MACE-MPA-0 (machine-learned potential) gives Cr₂Fe₃Co₂ [Cm] (remark: doubtful: it relaxed to a cell whose proportions differ from the given one's by over 8%) a lowest Γ-point phonon frequency excluding acoustic modes (imaginary reported as negative) of 70.51 cm^-1. SevenNet-l3i5 (machine-learned potential) gives Y6Rh2Al5InGe4 [Amm2] a ΔEf of -0.88 eV per atom. PET-OMAD-S (machine-learned potential) gives B₆Bi [R3̄m] a B0 of 152 GPa. HSE06+D3(BJ) predicts that WSn₃S₄Te₄ [P6̄m2] (cell parameters taken from WMo₃S₄Te₄) has a near-Fermi-level density of states (DOS, window half-width ≈ 0.4 eV) of 0.342 states/eV per atom.